Calculated properties

Compound; Space group; Case; Method; Remark; Result
the aqueous oxidation of the Ge-Se bond of GeH2(OH)-SeGeH3 (a cluster model of GeSe) by H2O2; -; 3 further explicit waters, etchant at 1 mol/L, multistep oxidation; PBE0-D3(BJ)/SMD//B3LYP-D4; this method missed its lab check; free energy of the product complex with respect to the isolated reactants at 25 °C -167.5 kJ/mol
gas-phase dissociation MoO2H(iPr-amd) → MoO2(iPr-amd) + H; -; iPr-amd: N,N'-diisopropylacetamidinato; r2SCAN-D4//ωB97X-D3(BJ); not checked against measurements; dissociation energy at 0 K 2.47 eV
dissociation of adsorbed SiH3CH3 into SiH2CH3* and H* on Si-terminated CoSi2(111) bearing 3.6 CO per nm²; -; 1.12 nm² surface supercell; rev-vdW-DF2; not checked against measurements; surface reaction energy ΔE, each adsorbate in its own cell -0.49 eV
beta-Si3N4; P63/m, #176; B_Si–C_Si complex, spin magnetic moments of 0 and 1 μB in charge states -1 and -2, respectively; hybrid DFT (HSE06); "the pair isn't bound at some charges; from an extrapolated curve; such values missed their lab check"; "ΔE_rel at q = -2, initial geometry q = -1 2.33 eV; SHR in charge state -2, from the geometry of charge state -1 51"
bixbyite In2O3; Ia-3, #206; B_In center, C2-symmetric In site, q = +3, 1 unpaired electron(s), off-centre B; PBEsol (partly with r2SCAN force constants) + T-matrix; "not checked against measurements; the defect's scattering is probably a little low; a charged defect's resonance can depend on the cell's size; leaves out scattering by the defect's spin or reorientation; rough, as an atom is too loosely held to be harmonic"; minimum resonant phonon-scattering frequency, sharp or broad, from the phase shifts δ(ω) 1.8 THz
amorphous In-Ga-Zn-O (In:Ga:Zn = 2:1:1); -; "O atom (bonded to 3 In; 3.44 Å from the defect) at an O vacancy (charge +2; the missing O was bonded to 2 In and 1 Ga; nearest metals In at 2.0 Å, In at 2.3 Å, Ga at 2.5 Å, In at 3.1 Å and In at 3.4 Å)"; LAK on r2SCAN geometries; "such values missed their lab check; a learned potential made the glass; includes a lasting rearrangement of the glass"; ¹⁷O quadrupolar coupling constant C_Q 4.39 MHz
(110)-oriented silicon with hydrogen surface termination outside the reaction site; -; band of the Si-H stretch of SiH bonded to Ge and two Si (one mode per cell) beside the reacting site before the step SiH4(g) → SiH3* + H* (at two bonded surface atoms (bare Ge and bare Ge)), 1.3 nm² supercell; DFT-PBEsol; -; mean length of the bonds involved in the stretch 1.513 Å
WC; P-6m2; V migration by the vacancy mechanism, on W's site, paired with a vacancy of W; PBEsol on r2SCAN geometries; the same calculation in r2SCAN missed its lab check; Ea for diffusion at constant cv 3.67 eV
zincblende SiC; -; Ga_C center, q = +1, 2 unpaired spins, without phonon-carrier scattering; r2SCAN + T-matrix and Boltzmann transport; "this method missed its lab check on dopants that give free carriers; the defect's scattering is probably a little low; leaves out scattering by the defect's spin or reorientation; may not be converged in the phonon mesh; rough, as its electronic state depends on the k-points"; "threshold defect concentration (10% decrease in lattice thermal conductivity κ_lat, 300 K) 1.1e+18 cm⁻³; threshold defect concentration (50% decrease in lattice thermal conductivity κ_lat, 300 K) 3e+19 cm⁻³"
ordered Ga0.5Al0.5Sb; P-4m2, #115; Mo_Ga center, alloy with an ordered atomic arrangement; r2SCAN+rVV10; -; "nearest-neighbour Mo–Sb distance, charge state +1 2.68 Å; off-center distance of the Mo dopant, charge state +1 0.07 Å"
α-Ga2O3 (R-3c) doped with Ta on 1.56% of the Ga sites (6.5×10²⁰ cm⁻³); -; periodic neutral doping, host r2SCAN lattice, site symmetry 1, without spin-orbit coupling; LAK on r2SCAN geometries; "not checked against measurements; another form is close in energy, and other methods may prefer it"; "penetration of the Fermi level into the rigid conduction band of the undoped host filled with as many electrons 0.864 eV; density of states at the Fermi energy for a rigid-band model of the pristine host with equal electron density 1.3e+21 per eV per cm³"
zincblende GaAs; F-43m, #216; B_Ga–Ga_As complex, lowest formation energy configuration for each q; DFT (r2SCAN); the spin is unsure; "ε(0/-1) − Ev 0.27 eV; d(ET − EV)/dp, 0/-1 level -16 meV/GPa; pressure dependence of the (0/-1) level depth below EC, d(EC − ET)/dP 127 meV/GPa"
Si-N bond breaking by H3PO4 + H3O⁺ (aqueous, SiO_xN_y cluster model Si(OSiH3)(NH2)2-NHSiH3); -; 3 extra explicit H2O, [preassociated etchant] = 1 M, associative mechanism; PBE0-D3(BJ)/SMD//B3LYP-D4; this method missed its lab check; "ΔG(INT3, adduct) vs. separated reactants at 25 °C -63.1 kJ/mol; TS4 Gibbs energy ΔG referenced to the separate reactants at 25 °C (Si–O bond rupture) -37.9 kJ/mol; free energy ΔG of the fourth reaction intermediate referenced to infinitely separated reactants (adduct, 25 °C) -67.4 kJ/mol; free energy of the fifth transition state (hydrogen transfer) with respect to the isolated reactants at 25 °C -68.4 kJ/mol; relative Gibbs energy of intermediate 5 (adduct, 25 °C, separated reactants = 0) -67.4 kJ/mol; Gibbs energy of the sixth transition state relative to the separated reactants (Si-O forms, 25 °C) -38.4 kJ/mol"
Si2N2O; Cmc21, #36; F_O–F_O complex, charge -1, spin 1/2, about Cs symmetry, nucleus: Si with 1 O at 1.64 Å and 3 N at 1.72 to 1.73 Å, 3.03 Å from the atom with the most spin, mean of 2 alike; DD-PBE0 on HSE06 geometries; this charge is never the stable one; N↑ − N↓ in the atom's Voronoi cell 0.009 electrons
α-cristobalite SiO2(101) surface with 4.9 single silanol groups per nm²; -; "band of the bend of OH bonded to Si (mixed with the Si-O stretch of OH bonded to Si; motion of the slab's own bonds; the higher in wavenumber of 2 such; one mode per cell) at the reacting site after the step Hf-O-H* + TiCl4 → Hf-O-TiCl3* + HCl (earlier: HfCl4 binds at O-H and loses Cl as HCl, then H2O replaces the grafted group's Cl with OH, releasing HCl (three times)), 1.6 nm² supercell"; rev-vdW-DF2; "such values missed their lab check in r2SCAN+rVV10; the product may have lower forms"; harmonic vibrational frequency 944 1/cm
a-Al2O3 with Mo(110) top and bottom electrodes; -; "Al atom (bonded to 4 O at 1.83 to 2.01 Å and 2 Mo at 2.80 to 3.14 Å; 2.4 Å into the amorphous Al2O3 from the electrode's outer plane) in a stack"; r2SCAN ΔSCF; "atoms' shifts narrowly missed their lab check; one small model of the interface; the stack has a lower, rebuilt form; the shift's zero is unsure by a few tenths of an eV; the frozen core made Al's shifts 12% off in test molecules"; ΔBE(Al 2p) vs. the mean in amorphous Al2O3 at 3–5.5 Å from the metal -1.12 eV
melt-quenched amorphous InGaZnO4 (quench rate 270 K/ps); -; "O atom (bonded to 2 In, 1 Ga and 1 Zn; to 2 In and 1 Ga without the defect; 3.02 Å from the defect) at an O vacancy with one H 3.6 Å away (charge -1; as H on metal; the missing O was bonded to 2 In and 1 Ga; the metals nearest to the vacant site are Zn at 1.5 Å, In at 1.9 Å, Zn at 2.1 Å, Zn at 2.6 Å and Ga at 3.0 Å)"; LAK on r2SCAN geometries; "such values missed their lab check; a learned potential made the glass; metals trap two of the electrons, and in HSE06 such forms are almost never as stable as charge +1; includes a lasting rearrangement of the glass"; ¹⁷O quadrupolar coupling constant C_Q -1.59 MHz
rutile SnO2; P42/mnm; Zn on Sn's site next to interstitial H, charge 0, spin 1/2, about C1 symmetry, nucleus: O with 2 Sn at 2.15 to 2.16 Å and 1 Zn at 2.35 Å, with the most spin; DD-PBE0 on HSE06 geometries; -; "isotropic ¹⁷O hyperfine constant A_iso -50.4 MHz; anisotropic part b of the ¹⁷O hyperfine interaction (A∥ = a_iso + 2b) -134 MHz; e²qQ/h for ¹⁷O -14.1 MHz; N↑ − N↓ in the atom's Voronoi cell 0.924 electrons"
Al(CH3)I2 + HI → AlI3 + CH4 (gas-phase protonolysis); -; -; ωB97M-V//ωB97X-D3(BJ); -; "transmission coefficient κ (Eckart tunneling, highest TS, 100 °C) 1.6; transmission coefficient κ (Eckart tunneling, highest TS, 200 °C) 1.3; transmission coefficient κ (Eckart tunneling, highest TS, 300 °C) 1.2; transmission coefficient κ (Eckart tunneling, highest TS, 400 °C) 1.1"
originally adsorbate-free Ge(100) with buckled dimer rows in p(2×2) order, with 7.8 I nm⁻² added by adsorption; -; reaction 1/2 I2(g) → I(surface), surface unit cell of 1.28 nm²; RPBE//r2SCAN+rVV10; "r2SCAN+rVV10 missed its lab check on metals; a rebuilt layer, which a real surface needn't reach"; "mean differential reaction energy over the range from zero to this coverage -0.73 eV; average reaction energy from 6.2 per nm² to this coverage 0.21 eV"
Sc_Hf point defect close to the interface of amorphous HfO2 on amorphous InGaZn4O7; -; at a depth of 0.7 Å in amorphous HfO2 from interface 1, 5-fold coordinated by O; hybrid DFT (HSE06); "one site in one model; shallow levels aren't counted"; "energetically favored charge state with the Fermi level at the top of the valence band of amorphous InGaZn4O7 1 e; stable charge q with the Fermi energy at the amorphous InGaZn4O7 conduction-band edge -1 e"
NH3-assisted H2O2 oxidation of the Si-Si bond of the Si model cluster SiH(OH)2-SiH3 in aqueous solution; -; 3 more explicit waters, c(etchant) = 1 mol/L, etchant preassembled, oxidation in multiple steps; r2SCAN-D4/SMD//B3LYP-D4; "this method missed its lab check; the change with temperature is unreliable"; log10 of the pseudo-first-order Eyring rate constant per bond in s⁻¹ at 80 °C and 1 mol/L preassociated etchant 6.1
near-interface O vacancy in SiO2/Si(001); -; at a depth of 3.1 Å in amorphous SiO2 from interface 2, 2-fold coordinated by Si; HISS; "one site in one model; shallow levels aren't counted"; equilibrium charge state for any Fermi level position in the Si gap 0.00 e
adsorbate-free Mo (110) facet; -; "C atom (bonded to H, 2 C and Ru; one of 5 alike) of intact adsorbed RuCp2, θ = 0.89 nm⁻²"; r2SCAN on r2SCAN+rVV10 geometries; partly dissociated, with a bond stretched by over 18%; "ground-state partial charge on C from Bader analysis -0.14 e; atoms-in-molecules (AIM) charge on C with the core vacancy present and its charge counted -1.25 e; Bader electrons gained by the adsorbate upon core-hole creation (overestimates the charge transfer) 0.78; full span of initial-state C 1s XPS shifts within the set of like atoms (highest − lowest) 0.29 eV"
Sn; I41/amd, #141; A5 (β-Sn) structure, shear system (010)[100], other stress components free to relax; DFT (r2SCAN); -; "normal strain εn across the shear plane at γ = 1.4% 0.0 %; normal strain εn across the shear plane at γ = 3.5% 0.1 %; normal strain εn across the shear plane at γ = 7% 0.5 %; normal strain εn across the shear plane at γ = 10.5% 0.9 %; normal strain εn across the shear plane at γ = 12.2% 1.2 %; normal strain εn across the shear plane at γ = 14% 1.4 %"
ordered AlSb0.5As0.5; P-4m2, #115; Fe_i center, alloy with an ordered atomic arrangement; r2SCAN+rVV10; a lower state may be missing; "unpaired-electron count n_unp at a net charge of +1 3; unpaired-electron count n_unp at a net charge of 0 2; local magnetic moment on the Fe atom in charge state +1, within its PAW sphere 2.79 Bohr magnetons; local magnetic moment on the Fe atom in charge state 0, within its PAW sphere 2.26 Bohr magnetons"
association complex formed by SiH2ClCH3 and AlH3 in the gas phase before they exchange ligands to yield SiH3Cl and AlH2(CH3); -; 2S+1 = 1; ωB97X-D3(BJ); -; "aluminum–carbon distance for the bond that the reaction forms 3.71 Å; Al–C Mayer BO (bond made in the reaction) 0.00"
amorphous In-Ga-Zn-O (In:Ga:Zn = 3:1:2); -; O atom (neighbours Ga at 1.87 Å (which has 4 O), Ga at 1.88 Å (4 O), Ga at 1.89 Å (4 O)), defect-free, melt-quenched sample 7, broadened by 1 eV, energy scale aligned to the experimental peak of ZnO; r2SCAN with a full core hole; "not checked against measurements; a learned potential made the glass"; "O K-edge XANES peak height (absolute cross section, peak 1 of 4) 1.38 Mb; σ_abs at O K-edge peak 2 of 4 0.72 Mb; O K-edge NEXAFS cross section at the 3rd of 4 maxima 0.68 Mb; absolute height of the 4th of 4 oxygen K-edge XAS peaks 0.34 Mb"
a-HfO2/a-SiO2 capacitor with TiN(001) top and bottom electrodes and an extra 1.7 O atoms per nm²; -; "Si atom (bonded to 3 O at 1.64 to 1.65 Å and 1 N at 1.67 Å; bonded to the added N; 3.6 Å into the amorphous SiO2 from the electrode's outer plane) at N on O's site (2.1 Å into the amorphous SiO2 from the electrode's outer plane) in a stack"; r2SCAN ΔSCF; "atoms' shifts narrowly missed their lab check; one small model of the interface; the stack has a lower, rebuilt form; the frozen core made Si's shifts 12% too large in test molecules"; defect-induced shift in the Si 2p binding energy of the same atom -0.91 eV
gaseous SnF4(C2H4); -; name: (ethylene)tetrafluorotin; binary-encounter-Bethe (BEB) theory on G0W0 levels//ωB97X-D3(BJ); not checked against measurements; "k_ion (Maxwellian electrons, kBT = 2 eV) 5.9e-17 m³/s; k_ion (Maxwellian electrons, kBT = 3 eV) 8.3e-16 m³/s; k_ion (Maxwellian electrons, kBT = 5 eV) 8.4e-15 m³/s; k_ion (Maxwellian electrons, kBT = 10 eV) 6.1e-14 m³/s"
the gas-phase protolysis Pt(CH3)2(CO)2 + HBr → Pt(CH3)Br(CO)2 + CH4; -; -; ωB97X-D3(BJ); -; "ΔrS(298 K, 1 bar) -10.2 J/(mol K); zero-point energy correction to the reaction enthalpy 8.2 kJ/mol"
elementary step Mo(CO)6* → Mo(CO)5* + CO* on the Si-terminated tetragonal MoSi2(112) slab bearing 6.1 Cl per nm²; -; 1.65 nm² surface supercell; rev-vdW-DF2; "the surface itself rearranges; the search may have missed a lower arrangement of the layer; may include a further rebuilding of the surface"; "Mo-C bond length in the transition state (breaking bond) 3.10 Å; TS imaginary mode frequency with a frozen slab (absolute value) 86 1/cm; net QTAIM charge on the adsorbate in the transition state -0.01 e; ZPE difference between transition state and initial state -0.05 eV"